DFT results

formula	case	theory	remark	energy gained by relaxing the in-plane lattice [meV per cation]
Pca2_1 HfO$_{2}$ (111) slab in vacuum (5 cation layers)	polar direction c, at the film's own equilibrium in-plane lattice, areas of the bulk-truncated cell, no surface passivation	r²SCAN+rVV10	not checked against measurements; includes the effect of the field from its faces' net charge	10.0